First-principles data

crystal & space group & functional & result \\
\hline
rhombohedral CdMnCl$_{6}$ & #166 & r2SCAN+U+rVV10 & formation energy -1.00 eV/atom \\
monoclinic GeOSe & #5 & r2SCAN+rVV10 & energy above hull 141 meV/atom; cohesive energy 4.16 eV/atom; density 4.20 g/cm³ \\
Cu2Au8In & C2/m & r²SCAN & elastic constant (C11) 171 GPa; elastic constant (C12) 133 GPa; elastic constant (C13) 112 GPa; elastic constant (C22) 172 GPa; elastic constant (C23) 127 GPa; elastic constant (C33) 175 GPa \\
tetragonal Hf$_{2}$Nb$_{2}$In & #139 & r²SCAN & nearest neighbours (Nb–Nb) 2.86 Å; nearest neighbours (Hf–Nb) 2.95 Å; nearest neighbours (Hf–In) 3.07 Å \\